DFT results

SevenNet-l3i5 (machine-learned potential) gives a (110)-oriented surface of WGeSi in I4mm, No. 107 (9.2 Å film) a surface formation energy of 1.57 J m-2.